Computed values

Compound & Symmetry & System & Method & Remark & Result \\
\hline
trigonal Al6P5Sb & No. 156 & S-on-P substitution (site 5 of 5), 1-in-15 replacement & DFT-r2SCAN & - & energy of substitution 0.53 eV \\
TiPt2Al & P4/mmm & (110) surface, 6.0 Å film & MS-B86bl & doubtful: it includes the strain energy of another functional's geometry & surface formation energy 1.86 J/m² \\
monoclinic Hf2PtSe4Te2 & No. 8 & 2D slab, layer count 2 & HISS & doubtful & E_vac − E_CBM 4.45 eV \\
tetragonal Ir2Rh2Zn2AlIn & No. 111 & - & BEEF-vdW & - & atomic volume 14.8 Å3/atom \\
hexagonal MnFeAs(10-10) surface & No. 189 & film 5.4 angstroms in thickness & HISS & - & average DOS within approximately ±0.2 eV of the Fermi level 0.218 states/eV per atom; degree of spin polarisation around EF 43.55 %; maximum local spin moment 4.143 Bohr magnetons \\
Cu3AsS4 & P-43m & neutral Cu vacancy, 32-atom cell & BEEF-vdW & - & average DOS within approximately ±0.4 eV of the Fermi level 0.461 states/eV per atom \\
monoclinic In6GaAs7 & No. 8 & - & DFT-HSE06 & - & calculated widest DOS gap near the Fermi level EF 0.332 eV; calculated E_LUMO − E_HOMO 0.332 eV \\
orthorhombic lithium oxide(001) surface & No. 62 & film 5.8 angstroms in thickness & WC & - & E_vac − E_CBM 1.12 eV \\